First-principles data

Compound & System & Theory & Remark & ¹¹⁵In NQCC (C_Q) [MHz] \\
\hline
amorphous oxide of In and Zn in the atomic ratio 2:1 & In atom (bonded to 5 O; 2.80 Å from the defect) at two interstitial H from a split H2 (charge 0; as one H on metal and a hydroxyl; the metals nearest to either H are Zn at 1.7 Å, In at 2.1 Å, In at 2.6 Å, In at 2.8 Å and In at 2.9 Å) & HSE06 on r²SCAN geometries & such values missed their lab check, which had only other elements; a learned potential made the glass & 171 \\